Computed values

We ran PBE0 on Bi2O2Se [I4/mmm] and found that its calculated bandgap is 1.8 eV.
When SrPtSn [#129] is calculated with HSE06, the electronic density of states near the Fermi level (within about 0.2 eV) is 0.517 states/eV per atom.
We ran HISS on Ca<sub>3</sub>Cd<sub>2</sub>As<sub>4</sub> [#12] and found that its atomic volume is 24 Å3/atom.
We ran SOGGA11-X on GaBAs2 [R3m] (+1% biaxial strain in the (10-10) plane, other dimensions held) and found that its calculated minimum direct band gap is 2.647 eV.
We ran r²SCAN on NiInSn [#46] (remark: doubtful: the cell and its end members may not have kept one structure) and found that its ΔE<sub>mix</sub> vs. I4/mcm NiIn<sub>2</sub> and I4/mcm NiSn<sub>2</sub> is -25.63 meV atom⁻¹.
We ran LDA on Hf2NiAl3 [R-3m] and found that its lowest Γ-point phonon frequency excluding acoustic modes (imaginary reported as negative) is 107.1 cm⁻¹.
We ran r²SCAN+D3(BJ) on PtNO<sub>2</sub>F<sub>6</sub> [#65] and found that its atomic volume is 13 Å3/atom.
When YLuV<sub>2</sub>Se<sub>8</sub> [#82] is calculated with r²SCAN-L (remark: doubtful: the gap is so narrow that the bands may be inverted), the harmonic mean of the directional hole effective masses is 1.101 m_0.